Simulation summary

Task: estimate the rev-vdW-DF2 result for the reaction C2H5* → C2H4* + H* on Ir(111) (remark: not checked against measurements).
Answer: energy change of the surface reaction, each species adsorbed on its own -0.31 eV

Q: What does rev-vdW-DF2//r²SCAN+rVV10 give for the reaction MoCl5 → MoCl4* + Cl* at a full inhibitor layer of acetylacetone (enol) (bound by Hacac → C5H7O2* + ½ H2; 2.7 per nm²), less one molecule per cell, on pristine W(110) (in-plane cell area 1.48 nm²) (remark: not checked against measurements; its electronic state is in doubt; other bonds change too)?
A: The energy of the adsorbed products relative to the separated reactants is -6.05 eV.

Task: estimate the RPBE//rev-vdW-DF2 result for the reaction cyclo[CCHCHCHCHCH]* → cyclo[CCCHCHCHCH]* + H* on Si-terminated hexagonal MoSi2(10-11) (remark: not checked against measurements).
Answer: energy change of the surface reaction, each species adsorbed on its own 0.31 eV

Q: What does r²SCAN+rVV10//rev-vdW-DF2 give for the reaction HCHO* → HCO* + H* on Si-terminated NbSi2(10-12) (remark: not checked against measurements; the surface itself rearranges)?
A: The energy change of the surface reaction, each species adsorbed on its own is 0.25 eV.

Task: estimate the HSE06-D3(BJ)//r²SCAN+rVV10 result for the reaction [C6H13S]* + MoO2Cl2 → Cl* + [C6H13S]MoO2Cl at a full inhibitor layer of hexanethiol (bound by HexSH + OH* → C6H13S* + H2O; 4.5 per nm²) on amorphous Al2O3 with 7.2 OH per nm² (1.11 nm² cell) (remark: not checked against measurements; one patch of a glass that a learned potential made; the separated products may be too high; the slab has a lower form).
Answer: reaction energy from the separated reactants to the separated products 0.21 eV

Task: estimate the r²SCAN+rVV10//rev-vdW-DF2 result for the reaction Ni(CO)2* → Ni(CO)* + CO* on Si-terminated NiSi2(111) (remark: this method puts whole depositions too far uphill).
Answer: energy change of the surface reaction, each species adsorbed on its own 0.37 eV

Q: What does rev-vdW-DF2//r²SCAN+rVV10 give for the reaction Hf(NMe2)4 → Hf(NMe2)3* + NMe2* (Hf(NMe2)4 = tetrakis(dimethylamido)hafnium) at a full inhibitor layer of benzaldehyde (bound by benzaldehyde → C7H5O* + ½ H2; 2.5 per nm²) on pristine Ru(0001) (in-plane cell area 1.57 nm²) (remark: not checked against measurements; the inhibitors move aside, over an unknown barrier)?
A: The energy of the adsorbed products relative to the separated reactants is 0.33 eV.

Task: estimate the rev-vdW-DF2//r²SCAN+rVV10 result for the reaction H* + H* → H2(g) (recombinative desorption) at the two atoms of the upper terrace's last dimer (Si-H and Si-H) on otherwise adsorbate-free Si(001)-(2×1) slab containing rebonded SB steps (in-plane supercell area 4.73 nm²) (remark: not checked against measurements; other bonds change too; the steps were kept buckled, though a level form with spins is lower in some methods).
Answer: energy change of reaction, final state = separated products 1.73 eV and desorption energy E$_{des}$ (gaseous product) 0.06 eV